Computed values

Task: estimate the PBEsol ΔSCF on r²SCAN+rVV10 geometries result for a C atom (in C4H8O; bonded to 2 H and 2 C; one of 2 alike) of reacted butanal (turned into C5H11O (with CH3 from the slab, on Si)) on α-cristobalite SiO2(101) with OSiMe3 and OH coverages of 2.4 and 2.4 nm⁻² (adsorbate coverage of 0.61 per nm²) (remark: not checked against measurements; one of several forms of this termination; other products may be lower).
Answer: core-level C 1s binding-energy shift (relative to C bonded to 2 H and 2 C in gaseous butanal, a mean over 2 such atoms) -1.37 eV

Task: estimate the HSE06 ΔSCF on r²SCAN+rVV10 geometries result for a C atom (in C11H10Co2O5; bonded to 3 H and C; one of 3 alike) of the adsorbed product of the step CCTBA → CO* + C11H10Co2O5* (CCTBA dissociates at its Co-C bond) on bare α-Al2O3(0001) (coverage 0.73 per nm²) (remark: not checked against measurements; the product may have lower forms).
Answer: core-level C 1s binding-energy shift (relative to C bonded to 3 H and C in gaseous CCTBA) -0.62 eV

Q: What does PBEsol ΔSCF on r²SCAN+rVV10 geometries give for a C atom (in C7H12HfNO; bonded to H, 2 C and Hf; one of 5 alike) of the adsorbed product of the step O-Hf(C5H5)(NMe2)2* + H2O → O-Hf(C5H5)(NMe2)(OH)* + HNMe2 (earlier: HfCp(NMe2)3 binds at O-H and loses NMe2 as HNMe2) on OH-terminated amorphous HfO2 (6.7 OH nm⁻²) (adsorbate coverage of 0.84 per nm²) (remark: not checked against measurements; one small patch, and a learned potential made the glass; the product may have lower forms)?
A: The C 1s ΔBE relative to C bound to H, 2 C and Hf in gaseous CpHf[N(CH3)2]3 is -0.68 eV.